At the WC level, MgScIrCu (F-43m) shows a density of states N(E) averaged over approximately EF ± 0.2 eV of 0.551 states/eV per atom and an average electron speed at the Fermi level of 4.930 10⁵ m/s. According to HSE03, Ni6Pt2PdMn3 (C2/m) has a V/N of 13.5 Å³/atom. According to DFT-HSE06, CsBrF6 (R-3m) has a computed VBM–CBM gap of 5.42 eV. According to DFT-HSE06, RhMo3 (P63/mmc) has a computed VBM–CBM gap of 0.00 eV. According to TM, NiCoTi (Imma) has a density of states N(E) averaged over approximately EF ± 0.4 eV of 1.252 states/eV per atom, a spin polarization near EF of -19.38 % and a largest local magnetic moment (spin contribution) of 0.911 μB. At the DFT-PBEsol level, Co3WSi4 (R3) (remark: without LO-TO splitting) shows an ω_max(Γ) of 448 cm⁻¹. According to DFT-PBEsol, epsilon-SnCu3 (Pmmn) (+1.5% shear deformation between [010] and [100]) (remark: without LO-TO splitting) has an ω_max(Γ) of 225 cm⁻¹. At the DFT-r2SCAN level, Zr4Mo4Al3Ga (Amm2) shows a bulk modulus B0 of 152 GPa.